With r2SCAN+U, we obtain for a (10-11) slab of Cu<sub>2</sub>GaCrO<sub>4</sub> [P-3m1] (top layer half a plane of O, then half a plane of CuO, half a plane of Cr, half a plane of CuO, half a plane of O and Ga) an occupied surface-state level above the bulk VBM of 0.67 eV, an energy separation of unfilled surface states below the conduction-band bottom of 0.16 eV and an azimuthally averaged tensile surface stress of 0.4 N/m. Calculations on the (101) surface of LaPtAl [Pnma] (ending in La over Pt) with r2SCAN yield an electron work function of 2.47 eV. With r2SCAN+rVV10 with HSE06 band edges, we obtain for Sn incorporated on the In sublattice (SnIn) in Ba<sub>2</sub>BiInS<sub>5</sub> [Cmc2<sub>1</sub>] an unpaired-spin count for q = +1 of 0.00, an unpaired-spin count for q = 0 of 1 and an unpaired-spin count for q = -1 of 0.00. With r2SCAN, we obtain for a (100) slab of CoNi<sub>3</sub>Si<sub>4</sub> [Pm] (top layer Si, then CoNi) an electron work function of 4.96 eV. With r2SCAN+rVV10, we obtain for Pd<sub>2</sub>PtI<sub>6</sub> [C2/m] a nearest-neighbour bond length d(Pt–I) of 2.62 Å and a nearest-neighbour bond length d(Pd–I) of 2.63 Å. Calculations on Ba on Hf's site next to Mg on Hf's site in monoclinic HfO2 [P21/c] with r2SCAN (remark: the host may rearrange around Ba_Hf–Mg_Hf(-2)) yield a metastable double acceptor level (−/2−) above E<sub>v</sub> of 0.39 eV and a metastable triple acceptor level (2−/3−) above E<sub>v</sub> of 1.71 eV. Calculations on a Se-on-S antisite defect (SeS) in Cd<sub>3</sub>Se<sub>2</sub>S [Cc] (at the defect's most favorable μ limit) with r2SCAN+rVV10 with HSE06 band edges yield a charge-state 0 formation energy (E<sub>F</sub> at the VB maximum) of -0.02 eV. Calculations on a (100) slab of Nd<sub>3</sub>Au<sub>3</sub>Bi<sub>4</sub> [I-43d] (top layer half a plane of Nd<sub>2</sub>Au<sub>2</sub>, then 2 Bi, from the bulk band edges) with r2SCAN+rVV10 (remark: 4f levels left out) yield a valence band maximum below the vacuum level of 4.24 eV. With r2SCAN+U, we obtain for a neutral O vacancy in La2Ni2O5 [C2/c] (site 8f at 0.23 0.04 0.98, O-rich) a net magnetic moment change Δμ of 0.0 μ_B. Calculations on a (100) slab of K<sub>2</sub>V<sub>3</sub>O<sub>8</sub> fresnoite (top layer K, then O and VO, from the bulk band edges) with r2SCAN+U yield a valence band maximum below the vacuum level of 5.25 eV. With r2SCAN, we obtain for the (101) surface of Zr4Co4Ge7 [I4/mmm] (ending in half a plane of Zr2Ge2 over 2 Co) an electron work function of 4.02 eV. With r2SCAN, we obtain for the (101) surface of Ti2Ni2GaSb [I-42d] (ending in TiSb over Ni and TiGa, from the bulk band edges) a CBM depth below vacuum of 3.96 eV. Calculations on a Mo-on-Sc antisite defect (MoSc) in Sc<sub>6</sub>MoO<sub>12</sub> [R-3] with r2SCAN with HSE06 band edges (remark: further charges may be stable) yield a zero-phonon line energy E<sub>ZPL</sub> for capture of a hole by the defect with charge +2 of 2.87 eV, a lattice relaxation energy for hole capture by the +2 charge state of 0.96 eV, a mean phonon energy E<sub>ph</sub> for capture of a hole by the +2 charge state of 74 meV, a Huang–Rhys factor S (lower bound, hole capture, q = +2) of 13.0, a classical energy barrier for hole capture by multiphonon emission at charge +2 of 0.95 eV and a vertical emission energy for radiative hole capture by the +2 state of 1.91 eV. Calculations on Ni incorporated on the Li sublattice (NiLi) in alpha-LiAlSi<sub>2</sub>O<sub>6</sub> (at the defect's most favorable μ limit) with r2SCAN with HSE06 band edges (remark: further charges may be stable) yield an energy of defect formation with the Fermi level at the gap centre of 1.09 eV. Calculations on the (001) surface of EuSi6 [Cmcm] (ending in half a plane of Eu over Si) with r2SCAN yield an electron work function of 3.44 eV. Calculations on a (11-20) slab of Ce<sub>3</sub>BeCrS<sub>7</sub> [P6<sub>3</sub>] (top layer Ce, then CeS<sub>2</sub>, 2 S, Ce and 2 S) with r2SCAN yield a specific surface energy of 0.80 J/m2. With r2SCAN+rVV10, we obtain for the (210) surface of rock-salt BaTe [Fm-3m] (ending in BaTe over BaTe) an azimuthally averaged tensile surface stress of 0.3 N/m. Calculations on a (132) slab of Cd<sub>2</sub>ZnS<sub>3</sub> [Imm2] (top layer S, then Cd<sub>2</sub>ZnS) with r2SCAN yield an average surface energy of 0.48 J/m2 and an average tensile surface stress (τ<sub>11</sub> + τ<sub>22</sub>)/2 of 0.1 N/m. With r2SCAN+rVV10 with HSE06 band edges, we obtain for a B vacancy (VB) in RbBSe<sub>3</sub> [P2<sub>1</sub>/c] (remark: further charges may be stable) an emission bandwidth at room temperature for electron capture by a center of charge 0 of 0.42 eV. Calculations on a (0001) slab of CaAl2Si2-type BaCd<sub>2</sub>As<sub>2</sub> (top layer Cd, then As, from the bulk band edges) with r2SCAN+rVV10 yield a CBM depth below vacuum of 3.66 eV. With r2SCAN, we obtain for a (001) slab of Sc<sub>5</sub>NiPd<sub>4</sub> [P4/mmm] (top layer Sc, then Ni) an electron work function of 3.48 eV. Calculations on a (110) slab of MnSO<sub>4</sub> (manganese(II) sulfate) [Cmcm] (top layer half a plane of Mn, then O, from the bulk band edges) with HSE06 yield a valence band maximum below the vacuum level of 7.24 eV. Calculations on Hf incorporated on the Si sublattice (HfSi) in quartz (silica) [P3<sub>2</sub>21] with PBE0 (remark: at or just beyond a band edge in HSE06) yield an acceptor level (0/−) above E<sub>v</sub> of 8.18 eV and an acceptor level (0/−) below E<sub>c</sub> of 0.37 eV. With r2SCAN, we obtain for a (0001) slab of Y<sub>5</sub>Pt<sub>3</sub> [P6<sub>3</sub>/mcm] (top layer Y<sub>3</sub>Pt<sub>3</sub>, then 2 Y) an electron work function of 3.34 eV.